Compound & Case & Method & Remark & Reaction energy E$_{r}$ for occupying the vacant O site from ½N$_{2}$ (charge state going from 0 to -1, electron chemical potential at the CBM, negative if downhill) [eV] & Reaction energy E$_{r}$ for occupying the vacant O site from ½N$_{2}$ (charge state going from +2 to -1, electron chemical potential at the CBM, negative if downhill) [eV] \\
\hline
single N-for-O substitution in an amorphous InGaZnO$_{4}$ model obtained by cooling at 270 K ps⁻¹ & O site, original bond lengths 1.93 Å (Zn), 2.06 Å (In), 2.13 Å (In) & HISS & a learned potential made the glass; not checked against measurements, and a related check on crystals missed; one site in one model & 1.04 & 0.67 \\